Compound; Method; Remark; Result
surface reaction RuHOF₃(ads) + H(ads) → RuOF₃(ads) + H₂(ads) on Ru(0001); harmonic transition-state theory on r²SCAN+rVV10//rev-vdW-DF2; "the same calculation in rev-vdW-DF2 missed its lab check on barriers; further bonds break past the saddle"; "log10 of the forward rate constant in s⁻¹ at 200 °C, per site at unit coverages 4.9; log10 of the forward rate constant in s⁻¹ at 300 °C, per site at unit coverages 6.6; log10 of the forward rate constant in s⁻¹ at 400 °C, per site at unit coverages 7.8; common logarithm of the rate constant of the back reaction in s⁻¹ per site, at 300 °C and unit coverages 7.8"
the reaction Mo(CH2CHCH2)Cp(CO)2* → Mo(CH2CHCH2)(CO)2* + (Cp)* on Mo(110); harmonic transition-state theory on rev-vdW-DF2; "this method missed its lab check on barriers; it probably has a faster way to split; DFT didn't follow the whole path"; "decadic logarithm of the forward rate coefficient in s⁻¹ at 200 °C -1.1; decadic logarithm of the forward rate coefficient in s⁻¹ at 300 °C 1.5; decadic logarithm of the forward rate coefficient in s⁻¹ at 400 °C 3.3; common logarithm of the rate constant of the back reaction in s⁻¹ per site, at 300 °C and unit coverages -4.2; log10 of the reaction probability per incident gas molecule at 300 °C 0.0"